r2SCAN meta-GGA run on GaMg₂₃Y₆ [#225] finished: first-neighbor distance r(Y–Ga) = 2.89 Å, NN Mg–Mg separation = 2.92 Å
r2SCAN meta-GGA run on Co₂Fe [#12] finished: first-neighbor distance r(Fe–Co) = 2.42 Å
r2SCAN+U run on IrFeY₂O₇ [#74] finished: first-neighbor distance r(Ir–O) = 1.95 Å, first-neighbor distance r(Fe–O) = 2.00 Å, first-neighbor distance r(Y–O) = 2.19 Å
r2SCAN meta-GGA run on AuAcGe [#194] finished: first-neighbor distance r(Au–Ge) = 2.63 Å, first-neighbor distance r(Ac–Au) = 3.41 Å
r2SCAN+rVV10 run on Cs2CdI2Cl2 [I4/mmm] finished: first-neighbor distance r(Cd–Cl) = 2.71 Å, first-neighbor distance r(Cd–I) = 2.91 Å, first-neighbor distance r(Cs–Cl) = 3.56 Å
r2SCAN meta-GGA run on PaCeO₄ [#166] finished: first-neighbor distance r(Pa–O) = 2.19 Å, first-neighbor distance r(Ce–O) = 2.45 Å
r2SCAN meta-GGA run on MoLaBO₆ [#14] finished: first-neighbor distance r(B–O) = 1.33 Å, first-neighbor distance r(Mo–O) = 1.75 Å, first-neighbor distance r(La–O) = 2.44 Å
r2SCAN+rVV10 run on YTl₂RbI₆ [#146] finished: first-neighbor distance r(Y–I) = 3.02 Å, first-neighbor distance r(Tl–I) = 3.42 Å, first-neighbor distance r(Rb–I) = 3.52 Å